DFT results

formula; case; functional; result
intermediate in the gas-phase ligand-exchange reaction SiF4 + Al(CH3)2Cl → SiClF3 + Al(CH3)2F; on the singlet surface, new bonds made with the old ones still present; ωB97X-D3(BJ); "Si-F bond length (bond that breaks during the reaction) 1.90 Å; MBO of the Si–F bond that breaks in the reaction 0.55; Al-Cl bond length (bond that breaks during the reaction) 2.38 Å; MBO of the Al–Cl bond that breaks in the reaction 0.49; distance between the Si and Cl atoms that become bonded in the reaction 2.16 Å; MBO of the Si–Cl bond that forms in the reaction 0.87"
second transition state in the aqueous cleavage of the Si-F bond of Si(SiH3)3-F (a cluster model of silicon after a halogen's etch) by water; "3 further explicit waters, in pure water, associative path; at this point: Si-F breaks and 2 H transfers"; B3LYP-D4/C-PCM; "r(Si–F_leaving) 2.128 Å; imaginary-mode frequency νi (magnitude) 124 cm^-1"
gaseous SiF2(NH2); name: amidodifluorosilicon; ωB97X-D3(BJ); "Si–F distance (center to ligand) 1.600 Å; Si–N distance 1.707 Å; θ(F–Si–F) 109 °; ∠F–Si–N 107 °"
gaseous SiFClI; name: chlorofluoroiodosilyl radical; ωB97X-D3(BJ); "Si–F distance 1.596 Å; Si–Cl distance 2.041 Å; Si–I distance 2.414 Å; ∠Cl–Si–F 107 °; ∠Cl–Si–I 111 °; ∠F–Si–I 109 °"